r2SCAN predicts that Cu2ZnSnS4 [I-4] (+1% uniaxial strain along [001]) has a calculated lowest direct bandgap of 0.484 eV.

HSE06 predicts that strontium gallate (SrGa2O4) [P21] has a calculated lowest direct bandgap of 4.811 eV, a hole effective mass (harmonic mean over directions) of 1.574 m0, a Hill shear modulus of 38.98 GPa, an E_Hill of 98.22 GPa, an isotropic Poisson ratio (VRH) of 0.260 and a speed of sound (longitudinal, polycrystalline) of 5.048 km s⁻¹.

DSH+SOC gives K3Ta2SbO9 [P-3m1] a calculated lowest direct bandgap of 5.928 eV.

r2SCAN predicts that ZnInGaSe3Te [P1] has a calculated lowest direct bandgap of 1.533 eV.

HSE06 gives AuRhO2 [R-3m] (on the lattice of AuCoO2) a calculated lowest direct bandgap of 2.825 eV.

HSE06+D3(BJ) predicts that Bi3AsS6 [R3m] has a calculated lowest direct bandgap of 0.903 eV.

DD-RSH-CAM predicts that InGaAlP3 [P3m1] has a calculated lowest direct bandgap of 1.967 eV.

optPBE-vdW gives thiophosphoryl fluoride (PSF3) [Pmn21] (P = 0.5 GPa) a calculated lowest direct bandgap of 4.341 eV.

MS1 gives LaInAl2N4 [I-4] a calculated lowest direct bandgap of 1.498 eV.

RS-DDH+SOC predicts that Ag2BiGaS4 [I-4] has a calculated lowest direct bandgap of 1.910 eV.

mBJ predicts that rhombohedral perovskite potassium niobate (+1.5% strain along [1-100], no Poisson relaxation) has a calculated lowest direct bandgap of 4.019 eV.

GW (G0W0@r2SCAN) gives silicon carbide (SiC) [P-6m2] (uniaxial strain ∥ [0001]: -1%) a calculated lowest direct bandgap of 2.768 eV. In the lab, unstrained SiC (3C, F-43m) shows a smallest direct gap of 6.0 eV (298 K).